{"compound": "HfZrNb2O8", "space_group": "Pmm2", "system": "-0.5% biaxial strain in the (001) plane", "method": "DFT (PBEsol)", "longest distance from Nb to its first shell of neighbours [Å]": 2.383, "strain normal to the (001) plane [%]": 0.307}
{"compound": "Ta2Nb4AsP5", "space_group": "Imm2", "system": "+1.5% isotropic strain within the (001) plane", "method": "DFT (PBEsol)", "longest distance from Nb to its first shell of neighbours [Å]": 2.605, "strain normal to the (001) plane [%]": -1.446}